DFT results

Compound; Case; Theory; Remark; Shortest Hf–O bond [Å]; Distance from Hf to its farthest bonded O neighbor [Å]; Shortest Hf–F bond [Å]; Distance from Hf to its farthest bonded F neighbor [Å]; Interatomic distance of the Hf-C bond (substrate to adsorbate) [Å]
fluorinated m-HfO₂(1̄11) at a coverage of 18.3 F atoms nm⁻²; "surface Hf atom (bonded to 3 O and 4 F, and to C of the adsorbate; 2.2 Å below the adsorbate-free surface's top heavy atom) beside intact adsorbed AlEt3, at a coverage of 0.76/nm²"; r2SCAN+rVV10; "the surface is metastable, as it has a lower form; partly dissociated, with a bond stretched by over 18%; a bond of the surface opens"; 1.97; 2.24; 2.16; 2.42; 2.32